Task: estimate the WC result for CaLaGaS4 (P21/m).
Answer: orientationally averaged effective hole mass (harmonic average) 0.590 m₀